DFT results

amorphous InGaZnO4 with an areal OH density of 6.9 groups/nm², reaction O-Sn(iPr)(NMe2)2* + H2O → O-Sn(iPr)(NMe2)(OH)* + HNMe2 (co-reactant's ligand exchange; following O-H* + Sn(iPr)(NMe2)3 → O-Sn(iPr)(NMe2)2* + HNMe2; the grafted Sn is bonded to two O of the surface), in-plane supercell area 1.16 nm²; transition-state theory on HSE06-D3(BJ)//r2SCAN+rVV10 (remark: r2SCAN+rVV10 missed its lab check on barriers; one patch of a glass that a learned potential made); log10 of the rate of crossing the barrier in s⁻¹ (from the gas at 1 Torr, per free site, 100 °C): 2.3; log10 of the rate of crossing the barrier in s⁻¹ (from the gas at 1 Torr, per free site, 200 °C): 2.3; log10 of the rate of crossing the barrier in s⁻¹ (from the gas at 1 Torr, per free site, 300 °C): 2.3; log10 of the rate of crossing the barrier in s⁻¹ (from the gas at 1 Torr, per free site, 400 °C): 2.3; log10 of the rate constant of crossing the barrier in s⁻¹ (from the adsorbed state, 100 °C): 2.7; log10 of the rate constant of crossing the barrier in s⁻¹ (from the adsorbed state, 200 °C): 4.9
α-quartz silicon dioxide, substitutional F on the O site paired with an interstitial H atom, charge -1, spin 1/2, about C1 symmetry, nucleus: O with 2 Si at 1.59 to 1.68 Å, 3.62 Å from the atom with the most spin; r2SCAN on HSE06 geometries (remark: this charge is never the stable one); quadrupole coupling eQVzz/h of ¹⁷O: -5.26 MHz; net spin on the atom (in its Voronoi cell): 0.024 electrons
shorted FeCAP made of (001)-oriented Pca21 HfO2 and (111)-oriented, niobium-terminated NbN electrodes, thickness: 8 cation planes, electrodes: NbN (B1) strained to the film, model: abrupt single-domain, P reference: cubic fluorite; PBEsol on r2SCAN+rVV10 geometries (remark: the same calculation in HSE06 missed its lab check); electron barrier (interface that the polarization points away from): 1.18 eV; electron barrier (interface that the polarization points toward): 1.78 eV; hole barrier (interface that the polarization points away from): 3.25 eV; hole barrier (interface that the polarization points toward): 2.65 eV
amorphous Si3N4 with 4.3×10¹⁴ cm⁻² NH2 and 4.3×10¹⁴ cm⁻² NH, HfCl4 adsorbed on a full inhibitor layer of benzenethiol (bound by PhSH + NH2* → C6H5S* + NH3; 3.4 per nm²), less one molecule per cell,, in-plane cell area 1.16 nm²; r2SCAN+rVV10 (remark: one patch of a glass that a learned potential made; the slab has a lower form); shortest distance from the molecule's Cl to the surface's H: 2.26 Å; shortest distance from the molecule's Hf to the surface's N: 2.45 Å; height of the precursor's Hf above the undisturbed layer's top heavy atom: -1.2 Å; net Bader charge of the adsorbed molecule: -0.14 e
gaseous RuF2Cl⁻, quintet, anion of: chlorodifluororuthenium; ωB97M-V//ωB97X-D3(BJ); electronic energy of the triplet relative to the quintet: 0.23 eV
homogeneous gas reaction InCl3 + SiCl2 → In(SiCl3)Cl2 (bond insertion); ωB97X-D3(BJ); reaction entropy at 298 K and 1 bar: -160.8 J/(mol K); zero-point contribution to the reaction enthalpy: 6.1 kJ/mol
the reaction CH2C(O)CC(C)O* → CHC(O)CC(C)O* + H* on Mo(321); harmonic transition-state theory on r2SCAN+rVV10//rev-vdW-DF2 (remark: the same calculation in rev-vdW-DF2 missed its lab check on barriers); log10 of the forward rate constant in s⁻¹ (200 °C): 10.0; log10 of the forward rate constant in s⁻¹ (300 °C): 10.6; log10 of the forward rate constant in s⁻¹ (400 °C): 11.0; log10 of the backward rate constant in s⁻¹ (300 °C, per site at unit coverages): 3.9
gaseous TaHCl2⁻, quartet, anion of: dichlorohydridotantalum; r2SCAN-D4//ωB97X-D3(BJ) (remark: a ground state's spin is unsure); electronic energy of the doublet relative to the quartet: 0.15 eV
Al on Se's site in free-standing monolayer 2H-WSe2; r2SCAN+rVV10 (remark: not checked against measurements); formation energy when neutral (from fcc Al and solid Se): 3.81 eV
2×1-reconstructed (100) face of silicon with one hydrogen atom chemisorbed on every dimer atom, band of the Si-H stretch of SiH bonded to three Si (one mode per cell) at the reacting site after the step Si-H* + HfCp(NMe2)3 → Si-Hf(C5H5)(NMe2)2* + HNMe2, 1.2 nm² per periodic cell; rev-vdW-DF2 (remark: not checked against measurements; the product may have lower forms); infrared intensity (per cell, field normal to the surface): 14 km/mol
orthorhombic hafnium dioxide (Pca2_1, no. 29), vacant O site paired with a vacant O site, -1 charge state, spin-1/2, at O sites with 4 and 4 Hf neighbors at average distances of 2.18 and 2.18 Å respectively, near-C1 symmetry; HSE (remark: this charge is never the stable one; the electron may be partly the host's own); net spin on all the Hf atoms: 0.72 electrons; net spin on all the O atoms: 0.28 electrons
cubic carbon (Fd-3m, no. 227), interstitial O atom, charge q = 0, n_def = 1×10²⁰ cm⁻³; r2SCAN + T-matrix and Boltzmann transport (remark: this method missed its lab check; rough, as an atom is too loosely held to be harmonic); reduction of the lattice thermal conductivity at 300 K: 60 %; added thermal resistivity at 300 K: 0.64 m K/kW
gas-phase reaction Al3H3(CH3)6 → 3 AlH(CH3)2; rev-vdW-DF2//PBE0-D3(BJ) (remark: not checked against measurements); dissociation enthalpy at 298 K: 228.8 kJ/mol
fcc Ir (Fm-3m), Li on Ir's site; RPBE (remark: the same calculation in PBEsol missed its lab check); isotropic principal value of the elastic dipole (positive if it expands the crystal): -5.3 eV
substitutional N at the O site in a-InGaZnO with In:Ga:Zn = 2:1:2; DD-PBE0 (remark: a learned potential made the glass; not checked against measurements, and a related check on crystals missed); standard deviation over sites of the transition level (+1/-1): 0.26 eV; standard deviation over sites of the transition level above valence band (+1/-1): 0.28 eV
beta-silicon carbide, substitutional Cr on the C site; r²SCAN; local moment on the Cr atom (charge +1, in its PAW sphere): 2.03 μB; local moment on the Cr atom (charge 0, in its PAW sphere): 1.56 μB